DFT results

| Crystal | Case | Method | Remark | Transition level above valence band of orthorhombic Hf0.5Zr0.5O2 (+1/-1) [eV] |
|---|---|---|---|---|
| interstitial-type H defect near the interface of an orthorhombic Hf0.5Zr0.5O2(100) layer on non-crystalline SiO2 | 4.1 Å into the orthorhombic Hf0.5Zr0.5O2 from interface 1, bonded to 1 O at charge +1, bonded to 1 Hf + 1 Zr at charge -1 | HISS | one site in one model; the same calculation in HSE06 missed its lab check | 4.56 |